Calculated properties

When monoclinic AlGa₃O₆ in Cm (under biaxial strain of +1.6% in the (001) plane) is calculated with GGA-PBEsol, the a-axis length is 12.39 Å, the b is 3.073 Å, the lattice parameter c is 5.720 Å, the theoretical density is 5.214 g/cc, the mean nearest-neighbour distance is 1.844 Å and the shortest Ga–neighbor distance in the first coordination shell is 1.829 Å. We ran GGA-PBE on monoclinic AlSc₅N₆ in C2/m and found that its a-axis length is 13.76 Å, its b is 3.152 Å, its lattice parameter c is 6.295 Å, its theoretical density is 4.196 g/cc, its mean nearest-neighbour distance is 2.194 Å and its lattice angle β of the conventional cell is 103.2 deg. We ran r2SCAN meta-GGA on trigonal InHgPt in P3m1 and found that its a-axis length is 4.570 Å, its lattice parameter c is 11.06 Å, its theoretical density is 12.72 g/cc, its mean nearest-neighbour distance is 2.747 Å, its shortest Hg–neighbor distance in the first coordination shell is 2.764 Å and its longest Hg bond length in the first coordination shell is 3.243 Å. When tetragonal TaO₂F (tantalum dioxyfluoride) in P4₂/mmc (under biaxial strain of -3% in the (001) plane) is calculated with GGA-PBE, the a-axis length is 3.858 Å, the lattice parameter c is 7.794 Å, the theoretical density is 6.640 g/cc, the mean nearest-neighbour distance is 1.934 Å, the shortest O–neighbor distance in the first coordination shell is 1.929 Å and the longest O bond length in the first coordination shell is 1.949 Å. When monoclinic Ni₂CuP₂O₈ in P2₁/c is calculated with PBE+U, the a-axis length is 4.735 Å, the b is 9.583 Å, the lattice parameter c is 7.992 Å and the lattice angle β of the conventional cell is 125.8 deg. We ran GGA-PBE on LuCo4As2 in Pmn21 and found that its a-axis length is 3.686 Å, its b is 7.198 Å and its lattice parameter c is 7.186 Å. We ran GGA-PBEsol on rhombohedral Al₂InScO₆ in R3 (under biaxial strain of -3% in the (0001) plane) and found that its a-axis length is 4.957 Å, its lattice parameter c is 13.58 Å, its theoretical density is 5.342 g/cc, its mean nearest-neighbour distance is 1.895 Å, its shortest O–neighbor distance in the first coordination shell is 1.855 Å and its longest O bond length in the first coordination shell is 2.256 Å. When orthorhombic VTiGe₄ in F222 (uniaxial strain ∥ [100]: -1.6%) is calculated with GGA-PBE, the a-axis length is 4.904 Å, the b is 8.558 Å, the lattice parameter c is 8.772 Å, the theoretical density is 7.024 g/cc, the mean nearest-neighbour distance is 2.611 Å and the shortest Ti–neighbor distance in the first coordination shell is 2.611 Å.